compound; case; functional; remark; C_Q(¹¹⁵In) [MHz]
amorphous InGaZnO4 (cooled at 3 K/ps); "In atom (bonded to 5 O; 3.88 Å from the defect) at an O vacancy holding one H (charge +1; as H on metal; the missing O was bonded to 1 In, 1 Ga and 2 Zn; nearest metals Zn at 1.7 Å, Zn at 1.8 Å, Ga at 2.1 Å, In at 3.0 Å and Zn at 3.2 Å)"; HSE06 on r²SCAN geometries; "such values missed their lab check, which had only other elements; a learned potential made the glass; includes a lasting rearrangement of the glass"; 99